First-principles data

At the r2SCAN shifted to the HSE06 gap level, monoclinic Ca4O9Ta2 (space group P2_1/c) shows a refractive index at 589 nm (at 22° from c) of 1.98, a refractive index at 589 nm (at 12° from a) of 2.00 and a refractive index at 589 nm (along b) of 2.02. According to r²SCAN, orthorhombic Au2NiPd6 (space group Fmmm) has a states at Fermi level with spin-orbit coupling of 0.84 per eV per atom. At the r2SCAN+rVV10 level, trigonal AuSnTe (space group P3m1) shows a volume of 25 Å³/atom. At the r²SCAN level, rhombohedral CCd2Sc2 (space group R-3m) shows an interband ε2 (0.5 eV) of 48, an interband ε2 (0.75 eV) of 42, an interband ε2 (1 eV) of 26, an interband ε2 (1.25 eV) of 26, an interband ε2 (1.5 eV) of 31 and an interband ε2 (2 eV) of 20.